## HfGeSi$_2$O$_8$ (I$\bar{4}$m2)
DFT (PBE) results
remark: doubtful: it includes the strain energy of another functional's geometry
formation enthalpy: -2.38 eV atom⁻¹